DFT results

Al2O3-covered, arsenic-terminated In0.5Ga0.5As(001), As atom (bonded to 1 Al at 2.44 Å, 1 As at 2.49 Å, 1 Ga at 2.59 Å and 1 In at 2.70 Å; 4.8 Å from the defect's centre; 1.1 Å into the In0.5Ga0.5As from the interface) at a regular As-As bond with added H (charge +1; 1.4 Å into the In0.5Ga0.5As from the interface) in a stack | HSE06 ΔSCF (remark: atoms' shifts narrowly missed their lab check; one small model of the interface; the alloy is an ordered stand-in) | As 3d CLS vs. the same atom with the defect absent: 1.12 eV
dissociative attachment process e + CF3COOH → F + CF2C(O)OH⁻ in the gas phase, parent molecule: trifluoroacetic acid | r²SCAN-D4//ωB97X-D3(BJ) (remark: not checked against measurements) | thermochemical threshold at 0 K: 3.30 eV
isolated slab with 6 metal-atom layers built from bulk P21/c HfO2 in the (-111) orientation, bare, doped with 1 Si for Hf per 44 Å² cell, dopants in the middle layers | one-shot HSE06 on r²SCAN+rVV10 orbitals and geometries (remark: not checked against measurements) | energy to dissolve Si, consuming low cristobalite and producing monoclinic HfO2: 2.338 eV per Si
gaseous RuCp(allyl), name: (allyl)(cyclopentadienyl)ruthenium | binary-encounter-Bethe (BEB) theory on Hartree-Fock orbitals with an ωB97M-V threshold (remark: not checked against measurements; Hartree-Fock's electronic state may differ from DFT's) | electron-impact total ionization cross section (TICS) at 50 eV: 23.0 Å² | electron-impact total ionization cross section (TICS) at 70 eV: 24.2 Å² | electron-impact total ionization cross section (TICS) at 100 eV: 23.6 Å² | electron-impact total ionization cross section (TICS) at 200 eV: 18.8 Å² | electron-impact total ionization cross section (TICS) at 500 eV: 11.1 Å² | electron-impact total ionization cross section (TICS) at 1000 eV: 6.71 Å²
monoclinic hafnia (P21/c, monoclinic), C_O, at the O site with 3 Hf neighbors (average distance 2.08 Å), spin moment 1 μB in the +5 charge state and 0 μB in the +4 charge state | DFT-r2SCAN (remark: it has rearranged away from the named sites; one charge is never the lowest (negative U); the host also self-traps holes; such energies were too low in their lab check) | optical ionization energy (vertical) for hole detrapping from charge +5: 3.47 eV
SiH2Cl on (110)-oriented tetragonal MoSi2 with a mixed Mo/Si terminating layer | rev-vdW-DF2 | d_min(Si_ads-Si_surf): 2.33 Å | nearest surface Mo distance from adsorbate Si: 2.57 Å | nearest surface Mo distance from adsorbate H: 1.84 Å | longest Si-H bond length in the adsorbate: 1.70 Å | Si–Cl bond distance in the adsorbate: 2.11 Å
As2Se3 (C2/m), interstitial Na | r²SCAN+rVV10 | sodium Bader net charge at a total defect charge of +1: 0.83 e
interstitial O2 in a-InGaZnO4 (cooling rate 270 K/ps), next to a void, where at charge 0 it settles as triplet-state O2, both O atoms lacking metal bonds, Fermi level at the bottom of the conduction band, O2 gas as the reference state | DFT-HSE06 (remark: a learned potential made the glass; not checked against measurements, and a related check on crystals missed; without dispersion; one site in one model) | formation energy of the defect in the 0 charge state: 0.87 eV
the aqueous oxidation of the Si-C bond of Si(OH)3-CH2SiH3 (a cluster model of SiC or SiCO) by peracetic acid, 3 further explicit waters, etchant at 1 mol/L, multistep oxidation | PBE0-D3(BJ)/SMD//B3LYP-D4 (remark: this method missed its lab check; the change with temperature is unreliable) | log10 k (Eyring, per bond, k in s⁻¹, 80 °C, 1 M etchant): -8.6
the gas-phase protolysis AlCl3 + (CH3)2NNH2 → Al(CH3N(CH3)NH)Cl2 + HCl | collision-limit rate theory on PW6B95-D3(BJ)//ωB97X-D3(BJ) (remark: the same calculation in ωB97M-V missed its lab check on rates; no saddle was found, and the real rate may be far lower; the pair may be trapped as a complex) | base-10 logarithm of an upper limit to the limiting high-pressure rate constant k∞ in cm³ molecule⁻¹ s⁻¹ at 100 °C: -14.6 | base-10 logarithm of an upper limit to the limiting high-pressure rate constant k∞ in cm³ molecule⁻¹ s⁻¹ at 200 °C: -13.7 | base-10 logarithm of an upper limit to the limiting high-pressure rate constant k∞ in cm³ molecule⁻¹ s⁻¹ at 300 °C: -13.0 | base-10 logarithm of an upper limit to the limiting high-pressure rate constant k∞ in cm³ molecule⁻¹ s⁻¹ at 400 °C: -12.6
dissociative attachment process e + CH2F → F + CH2⁻ in the gas phase | CCSD(T)//ωB97X-D3(BJ) (remark: not checked against measurements) | thermochemical threshold at 0 K: 4.45 eV
amorphous mixed oxide of indium, gallium and zinc in the atomic proportions 10:1:1, O atom (neighbours Zn at 1.92 Å (which has 4 O), In at 2.07 Å (6 O), In at 2.11 Å (6 O)), sample 3, generated by quenching, no defect introduced, smeared by 1 eV, energy axis anchored to the peak position measured for ZnO | LAK with a full core hole on r²SCAN geometries (remark: not checked against measurements; a learned potential made the glass) | oxygen K-edge photoabsorption cross section at peak 1 of 3: 0.77 Mb | oxygen K-edge photoabsorption cross section at peak 2 of 3: 0.58 Mb | σ_abs at the 3rd of 3 O K-edge peaks: 0.86 Mb